DFT results

crystal  symmetry  system  method  result
Zn$_{3}$Zr  P6$_{3}$/mmc, no. 194  neutral Zn-on-Zr antisite (Zn$_{\mathrm{Zr}}$), 24-atom cell  LDA  DOS within ~0.4 eV of E$_{F}$ 0.465 states/eV per atom
Al$_{2}$Zr$_{8}$C$_{3}$N$_{3}$  P-3m1, no. 164  P replacing C (P$_{\mathrm{C}}$) (site 1 of 2), 1 in 9  r2SCAN+SOC  DOS within ~0.4 eV of E$_{F}$ 0.292 states/eV per atom
InAuPt$_{2}$La$_{3}$Mg$_{2}$  Amm2, no. 38  neutral La self-interstitial (La$_{\mathrm{i}}$), 36-atom cell  r²SCAN  DOS within ~0.4 eV of E$_{F}$ 0.614 states/eV per atom
IrTaSi  P2$_{1}$/m, no. 11  Bi replacing Si (Bi$_{\mathrm{Si}}$) (next to 5 Ir and 4 Ta), 1 in 12  PBEsol  DOS within ~0.4 eV of E$_{F}$ 0.405 states/eV per atom
Sc2NiAl  Pmm2  neutral Ni vacancy, 32-atom cell  SG4  DOS within ~0.4 eV of E$_{F}$ 0.696 states/eV per atom
Sc3NiGa2Al3  P31m  Cd substituting for Ga, 1 in 6  HSE06  DOS within ~0.4 eV of E$_{F}$ 0.252 states/eV per atom
ZnScLa$_{2}$  P4mm, no. 99  -  LDA  DOS within ~0.4 eV of E$_{F}$ 1.237 states/eV per atom
ZnNi$_{4}$Y$_{2}$As$_{3}$  P-4m2, no. 115  neutral Y vacancy defect (Vac$_{\mathrm{Y}}$), 30-atom cell  r²SCAN  DOS within ~0.4 eV of E$_{F}$ 0.570 states/eV per atom
AlZn$_{2}$AgAu$_{4}$  R-3m, no. 166  -  r²SCAN  DOS within ~0.4 eV of E$_{F}$ 0.253 states/eV per atom
LaPdGa2Al4  P4/mmm  neutral Ga vacancy, 32-atom cell  TASK  DOS within ~0.4 eV of E$_{F}$ 0.235 states/eV per atom
PtIr$_{2}$  Cmcm, no. 63  Co replacing Pt (Co$_{\mathrm{Pt}}$), 1 in 12  PBEsol  DOS within ~0.4 eV of E$_{F}$ 1.154 states/eV per atom; near-E$_{F}$ spin polarization 0.67 %; largest atomic spin magnetic moment 1.451 μB
GaZn$_{2}$Ag  R3m, no. 160  -  HSE06  DOS within ~0.4 eV of E$_{F}$ 0.248 states/eV per atom; Voigt–Reuss–Hill shear modulus 18.92 GPa; Hill-averaged Young's modulus 52.30 GPa; single-crystal elastic constant C11 105.3 GPa; single-crystal elastic constant C12 60.49 GPa; single-crystal elastic constant C13 47.35 GPa